{"compound": "P63/mmc Ti(10-10) on P212121 BaSiO3(001)", "method": "r2SCAN+rVV10", "shortest interfacial contact distance [Å]": 2.08, "potential step due to the interface dipole [eV]": 3.43}
{"compound": "N segregated at the SiO₂/Si(111) interface on the Si site, abrupt interface model", "system": "impurity sheet density 1.95×10¹⁴ cm⁻²", "method": "r2SCAN", "remark": "another sort of site lies lower; includes band bending; an idealized interface; this method failed its lab check", "upward shift of the SiO₂ band edges relative to silicon caused by the dopant [eV]": -0.31}
{"compound": "F-43m BeSe(111)A on P-3m1 HfS2(0001)", "method": "r2SCAN+rVV10 with HSE06 band edges", "valence band offset of the film with respect to the substrate [eV]": 1.27, "conduction band offset of the film with respect to the substrate [eV]": 2.76}
{"compound": "MnIr(112)/SrCN₂(011̄2) stack", "method": "r2SCAN+rVV10 with HSE06 band edges", "remark": "this method failed a lab check: a barrier's change between two metals on one substrate", "Schottky barrier to the conduction band [eV]": 1.99, "Schottky barrier to the valence band [eV]": 2.41}
{"compound": "film of rhombohedral Ga₂O₃(0001) on Mg₄Ta₂O₉(0001)", "method": "r2SCAN+rVV10 with HSE06 band edges", "valence band offset of the film with respect to the substrate [eV]": 0.53, "conduction band offset of the film with respect to the substrate [eV]": -0.73}
{"compound": "R-3m LiCoO2(10-14) on I4/mmm Ba2ZnN2(001)", "method": "r2SCAN+rVV10", "work per unit area to separate the interface into two free surfaces [J m⁻²]": 0.99, "shortest interfacial contact distance [Å]": 2.09, "potential step due to the interface dipole [eV]": 2.70}
{"compound": "Cd₃Ni/a-Al₂O₃ interface", "method": "r2SCAN with HSE06 band edges", "remark": "a learned potential made the glass; doubtful", "Schottky barrier to the valence band [eV]": 4.567}
{"compound": "B segregated at the SiO₂/Si(110) interface on the Si site, abrupt interface model", "system": "impurity sheet density 1.59×10¹⁴ cm⁻²", "method": "r2SCAN", "remark": "a nearly equal site gives another shift; an idealized interface; this method failed its lab check", "interface segregation energy E_seg with respect to bulk Si [eV]": -0.07}